Computed values

ωB97M-V//r²SCAN+rVV10 gives the etch step (*Si)2(*SiH)SiF + H2O(g) → (*Si)2SiF(OH) + *SiH2 (H2O breaking the Si-Si dimer bond) on Si(100)-(2×1), with one H on each dimer atom (1.18 nm² cell) (remark: not checked against measurements) a reactant adsorption energy before reaction (negative means binding) of -0.29 eV and a ΔE from the separated reactants to the product of -1.23 eV. ωB97M-V//r²SCAN+rVV10 predicts that the reaction O-Si(nPr)(OMe)2* + H2O → O-Si(nPr)(OH)(OMe)* + MeOH (co-reactant's ligand exchange; following O-H* + Si(nPr)(OMe)3 → O-Si(nPr)(OMe)2* + MeOH; the grafted Si is bonded to one O of the surface) on α-cristobalite SiO2(101) with 4.9 single silanols per nm² (1.63 nm² cell) (remark: not checked against measurements) has a reactant adsorption energy (negative if bound) of -0.66 eV, an E_rxn (separated products vs. separated reactants) of 0.17 eV, an energy of the separated products relative to the separated reactants, at the best site found of -0.02 eV, a ΔE_rxn from the separated reactants to the adsorbed products, prior to desorption of -0.41 eV and a desorption energy of the gaseous product of 0.58 eV.